Calculated properties

nickel oxide (NiO), atomically thin sheet, +2.4% uniaxial strain in its plane, at right angles to a shortest lattice vector, other dimensions held | PBEsol | E_vac − EF 5.0 eV
Ga2Te2S, atomically thin sheet | HSEsol (remark: doubtful: this k-mesh is coarse for a metal) | E_vac − EF 5.2 eV
W2NbS6, atomically thin sheet, +2.4% uniaxial strain along a shortest lattice vector | PBE | E_vac − EF 5.9 eV
VZrS4, atomically thin sheet | PBE | E_vac − EF 5.9 eV